Calculated properties

Tl2PtBr2Cl4 (I4/mmm) / r2SCAN+rVV10 / average electron effective mass: 0.56 m0
defect chalcopyrite cadmium indium selenide (I-4, no. 82) / r2SCAN+rVV10 / volume per atom: 29 A^3/atom
Cs2 F7 Hg2 Tl1 (I4/mmm, no. 139) / r2SCAN with spin–orbit coupling / valence-band spin splitting: 0.00 meV / linear spin-splitting coefficient for holes: 0.00 eV Å / conduction-band spin splitting: 0.00 meV / conduction-band spin-splitting constant α: 0.00 eV Å
Ag1 Mg1 Se4 Sn1 (Imma, no. 74) / r2SCAN+rVV10 / DOS at the Fermi level (SOC included): 0.36 per eV per atom
Cr2 Li3 Se6 Ti1 (C2/m, no. 12) / r²SCAN / average electron effective mass: 1.70 m0
Ag1 Au1 Cs2 H6 (I4/mmm, no. 139) / HSE / theoretical bandgap: 3.3 eV
Ba5LaPt4 (C2/m) / r²SCAN / electric field gradient (EFG) V_zz at lanthanum nuclei: 2.19 ×10²¹ V/m² / η_Q(La): 0.75 / magnitude of C_Q(La): 10.9 MHz / maximum lanthanum nuclear quadrupole resonance (NQR) frequency: 2.20 MHz
Ag1 Br6 Na1 Th1 (P4_2nm, no. 102) / r2SCAN+rVV10 / nearest-neighbour Th–Br distance: 2.84 Å / nearest-neighbour Ag–Br distance: 2.85 Å / nearest-neighbour Na–Br distance: 2.88 Å
Mg4ZnIn5 (P-1) / r²SCAN / reflectance at a wavelength of 450 nm: 88 % / reflectance at a wavelength of 550 nm: 87 % / reflectance at a wavelength of 633 nm: 86 % / reflectance at a wavelength of 650 nm: 86 %
F8 Rh1 Sr2 (C2/m, no. 12) / r2SCAN shifted to the HSE06 gap / theoretical absorption onset relative to the band gap: 0.03 eV / direct absorption edge (α = 10 μm⁻¹): 4.78 eV / α_dir(589 nm): 0.00 per μm / ideal solar cell efficiency for a 0.5 μm thick absorber with direct absorption only: 3.7 %
Au1 Ir1 S4 (P2/m, no. 10) / r²SCAN / elastic stiffness constant C44: 57.3 GPa / elastic stiffness constant C55: 31.0 GPa / elastic stiffness constant C66: 63.5 GPa / elastic stiffness constant C15: 3.6 GPa / elastic stiffness constant C25: -19.1 GPa / elastic stiffness constant C35: -13.1 GPa
Ag1 Bi1 P2 S6 (P-1, no. 2) / r2SCAN+rVV10 / shear modulus of elasticity: 17.5 GPa / E-modulus: 43.6 GPa / Poisson's ratio σ: 0.25 / density ρ: 4.33 g/cm3 / bulk modulus: 25.5 GPa / universal elastic anisotropy index: 1.8
Heusler YPd2Sn, 119Sn Mössbauer spectrum / r²SCAN / isomer shift (IS) at the Sn site relative to CaSnO3 or SnO2: 1.57 mm/s / ΔE_Q(Sn): 0.00 mm/s
Li3 N4 Nb1 Sr2 (Pnnm, no. 58) / HSE / theoretical bandgap: 3.1 eV
Al1 N2 Zr3 (P6_3/mmc, no. 194) / r²SCAN / Al 3p partial density of states at the Fermi level per eV per Al atom: 0.10 / Zr 4d partial density of states at the Fermi level per eV per Zr atom: 0.64 / N 2p partial density of states at the Fermi level per eV per N atom: 0.089
O13 Se3 Sr2 V2 (P2_1/c, no. 14) / r²SCAN / average electron effective mass: 16.00 m0